Calculated properties

[rVV10] TiZrSe2Te2 (C2/m): average distance from the Ti site to its 6 nearest neighbors = 2.749 Å
[MACE-MPA-0 (machine-learned potential)] Ca1 Mg1 P4 Pb2 (Aem2, #39): B_0 = 44 GPa
[DFT-r2SCAN] BaPbGe2O6 (Fm-3m): polycrystalline longitudinal elastic wave velocity v_l = 6.383 km s⁻¹, isotropic aggregate V_S = 3.793 km s⁻¹, elastic Debye temperature θ_D = 550.7 K
[HSE12] Ca1 O10 Sr1 Ti4 (P1, #1), (100) biaxial strain, ε = -1%: calculated E_gap = 5.1 eV
[DFT-PBEsol] KAgHgS2 (C2/m), -3% biaxial strain in the (010) plane: average electron effective mass = 0.14 m_e
[DFT-PBEsol] Mo6 Nb1 Ni5 (Immm, #71): formation energy per atom = 0.2 eV/atom
[DFT (LDA)] IrCoZnGa (F-43m): near-Fermi-level density of states (DOS, window half-width ≈ 0.2 eV) = 0.419 states/eV per atom, avg. Fermi velocity v_F = 5.343 10⁵ m/s
[DFT-r2SCAN] Co2 Sb2 Zr1 (P-3m1, #164), under 3 GPa: change in cell volume = -2.256 %